crystal	functional	remark	result
single Al adatom at an Mn-substituted B-type step of Al(111), with every second edge atom replaced by Mn	r2SCAN+rVV10	this method missed its lab check on barriers; the added element's arrangement is assumed	hopping barrier along the step's foot 0.501 eV; barrier for descending the step by a hop, from its upper edge 0.307 eV; barrier for descending the step by exchange, from its upper edge 0.092 eV
single Sb adatom at a close-packed step of Nb(110)	r2SCAN+rVV10	this method missed its lab check on barriers; the slab's magnetism may be an artefact	hopping barrier along the step's foot 0.604 eV